With B3LYP-D4/C-PCM, we obtain for the third intermediate in the aqueous cleavage of the Si-O bond of Si(NH2)2(OH)-OSiH3 (a cluster model of silicon oxynitride) by HO2⁻ (keeping its O-O bond) (3 further explicit waters, etchant at 1 mol/L, associative path; at this point: adduct) an internuclear distance of the scissile Si–O bond to the leaving group of 1.760 Å. Calculations on As on Si's site next to Zr on Si's site in alpha-quartz SiO2 (P3221) (net spin 0 μB at charge +1 and 1 μB at charge 0) with DD-r²SCAN (remark: one charge is never the lowest (negative U); one vibration describes it poorly; such barriers missed their lab check, and real ones can be far lower) yield a classical activation energy for hole capture at charge 0, from the CC diagram of 1.45 eV and a nonradiative hole capture barrier in the Marcus approximation, charge state 0 before capture of 0.63 eV. Calculations on the elementary step SiF2N(CH3)2* → SiFN(CH3)2* + F* on the Si-terminated ZrSi2(021) surface, axes c < a < b with optB88-vdW//rev-vdW-DF2 (remark: the same calculation in rev-vdW-DF2 missed its lab check) yield a transition-state energy relative to the adsorbed reactant of 1.19 eV. With r²SCAN+rVV10//rev-vdW-DF2, we obtain for the decomposition of surface-bound SiH2F2 to surface-bound SiHF2 and hydrogen adatom on Rh(100) (remark: the same calculation in rev-vdW-DF2 missed its lab check; it probably has a faster way to split; no saddle was found on the path; a reactant or product has no intact minimum) an Ea,app along the proposed path (gas-phase reactant as reference) of -0.30 eV. Calculations on Ir on Be's site in wurtzite BeO (P63mc) (with the pure elements as reservoirs) with rev-vdW-DF2 with HSE06 band edges (remark: not converged with the cell's size; not checked against measurements) yield a defect formation energy at mid-gap of 11.71 eV and a most stable charge state with the Fermi level at midgap of 0.00 e. Calculations on the reaction W(CO)6(g) + 2 (CH3)2NNH2(g) → W(s) + 3 CH3NCH2(g) + 3 CO2(g) + HCN(g) with RPBE//rev-vdW-DF2 (remark: this method missed its lab check, putting depositions too far uphill) yield an electronic contribution to the reaction energy of -0.51 eV, a Gibbs free energy of reaction at 200 °C and 1 bar partial pressure of each gas of -3.44 eV, a Gibbs free energy of reaction at 300 °C and 1 bar partial pressure of each gas of -3.99 eV and a Gibbs free energy of reaction at 400 °C and 1 bar partial pressure of each gas of -4.54 eV. Calculations on an O atom (bonded to 1 In and 3 Zn; 3.39 Å from the defect) at an O vacancy (charge 0; the missing O was bonded to 1 In and 3 Zn; nearest metals Zn at 1.6 Å, Zn at 1.8 Å, Zn at 1.8 Å, In at 2.6 Å and Zn at 3.1 Å) in a-InZnO (In:Zn = 1:3) with r2SCAN (remark: such values missed their lab check; a learned potential made the glass) yield a ¹⁷O quadrupolar coupling constant C_Q of -3.64 MHz and an asymmetry parameter of the nuclear quadrupole interaction of 0.24. Calculations on an O atom (neighbours Ga at 1.83 Å (which has 4 O), Ga at 1.85 Å (4 O), Ga at 1.86 Å (5 O); 2.79 Å from the defect) at an O vacancy (charge +2; the missing O was bonded to 2 Ga; nearest metals Ga at 2.5 Å, Ga at 2.9 Å, Ga at 3.2 Å, Ga at 3.4 Å and Ga at 3.6 Å) in amorphous Ga2O3 with r²SCAN with half a core hole (remark: such values missed their lab check; a learned potential made the glass; includes a lasting rearrangement of the glass) yield an O K-edge onset energy relative to that of the same atom in the defect-free cell of 0.26 eV and an O K-edge XANES centroid shift (same atom, with defect minus without) of -0.21 eV. Calculations on polar orthorhombic (Pca21) Hf0.5Zr0.5O2 (clamped to the polar phase's (101) plane at +2% biaxial strain, in its own lowest orientation, one quasi-random Hf16Zr16O64 cell) with PBEsol (remark: not checked against measurements) yield an energy above the polar Pca2_1 film of 0.0 meV per formula unit. Calculations on the MoI4* → MoI3* + I* step on Si-terminated t-MoSi2(112) at a CH3 precoverage of 6.5 nm⁻² (1.24 nm² cell) with harmonic transition-state theory on rev-vdW-DF2 (remark: this method missed its lab check on clean surfaces' barriers; the layer has a lower arrangement that the search missed; the barrier may be far too high, as the path may not begin at the reactant's lowest pose; the surface itself rearranges; the layer rearranges into a higher form than its reference, and a lower one may exist; close to its periodic image, so may depend on the cell's size; may include a further rebuilding of the surface; getting through the layer probably has a higher barrier; may be too fast, as any rise to the separated fragments isn't counted) yield a log10 of the unblocked reaction probability per gas-surface encounter at 300 °C (no blocking by the layer) of -10.5. Calculations on rhodium in an interstitial position (Rh_i) in m-HfO2 (charge +2, spin 1/2, about Ci symmetry, nucleus: O with 1 Rh at 2.01 Å and 3 Hf at 2.16 to 2.19 Å, 2.01 Å from the atom with the most spin, mean of 2 alike) with HSE06 yield an isotropic part of the ¹⁷O hyperfine tensor of -2.28 MHz, an anisotropic ¹⁷O hyperfine coupling constant b (A∥ = a + 2b) of -0.79 MHz, an e²qQ/h for ¹⁷O of -4.70 MHz, a nuclear quadrupole coupling asymmetry η of 0.62, a ∫(ρ↑ − ρ↓) dV over the atom's Voronoi cell of 0.001 electrons and a site-projected net spin of p character (PAW sphere) of -0.002 electrons. Calculations on the reaction Ru(cymene)(tmm)* → Ru(cyclo[C(C(CH3)2)CHCHC(CH3)CHCH])(tmm)* + H* on Ru(0001) precovered with 7.5 CO per nm² (1.59 nm² cell, cymene: p-cymene, tmm: trimethylenemethane) with r²SCAN+rVV10//rev-vdW-DF2 (remark: the same calculation in rev-vdW-DF2 missed its lab check on clean surfaces' barriers; the barrier may be far too high, as the path may not begin at the reactant's lowest pose) yield a transition-state energy relative to the adsorbed reactant of 0.77 eV and a transition-state energy relative to that on the clean surface, both referenced to the gas phase of 0.63 eV.